DFT results

With LDA+U, we obtain for LuAsO4 in I4_1/amd a me* of 0.41 m₀.

With LDA, we obtain for ordered SiSe0.5S1.5 in Cm a me* of 0.85 m₀.

With PBE, we obtain for a two-dimensional crystal of ordered BiBr1.5I1.5 in Cm (1 monolayer) a me* of 0.47 m₀.

Calculations on Pb3BaHF7 in Amm2 with PBE yield a me* of 0.93 m₀.

Calculations on a sheet of WMoS3Se in Cm (2 layers) with LDA yield a me* of 0.80 m₀.

With PBEsol, we obtain for a sheet of BN in P-6m2 (4 layers) a me* of 0.53 m₀.

With PBEsol, we obtain for Sr2HfTiO6 in P4mm a me* of 0.64 m₀.

Calculations on MgSiO3 in R3c with PBE yield a me* of 0.43 m₀.

Calculations on a two-dimensional crystal of ordered In0.75Ga0.25Se with AM05 yield a me* of 0.17 m₀.

Calculations on Cd2PbHg3S3Se3 in P31m with PBEsol yield a me* of 0.06 m₀.

Calculations on AlScO3 in R32 with PBEsol yield a me* of 1.81 m₀.

Calculations on CsRbSBr3I3 in R3m with PBEsol (remark: doubtful) yield a me* of 0.27 m₀.

Calculations on Al3As2PO12 in C2 with revPBE+D3(BJ) yield a me* of 0.73 m₀.

With PBE+D3(BJ), we obtain for WSSe in P-3m1 a me* of 0.50 m₀.

With PBE, we obtain for NaYZnN2 in I4mm a me* of 0.68 m₀.

Calculations on InScO3 in R3c with r2SCAN yield a me* of 0.40 m₀.

With PBEsol, we obtain for ordered Sn0.5Si0.5O2 in C2 a me* of 0.62 m₀.

Calculations on ordered RbCl0.5I0.5 in P4/mmm with revPBE+D3(BJ) yield a me* of 0.34 m₀.

Calculations on 2H-PbI2 with PBE+D3(BJ) yield a me* of 0.32 m₀.

Calculations on Sr2ScVO6 in I4/m with PBE (remark: doubtful) yield a me* of 0.92 m₀.

Calculations on ordered WS0.5Se1.5 in C2/m with PBE+D3(BJ) (remark: doubtful) yield a me* of 0.46 m₀.

Calculations on ScIn3O6 in R3 with PBE yield a me* of 0.28 m₀.

Calculations on a sheet of WMoO6 in Pm (1 layer) with r2SCAN yield a me* of 0.53 m₀.

With optB88-vdW, we obtain for Na2TaNbS6 in R3 (remark: doubtful) a me* of 0.47 m₀.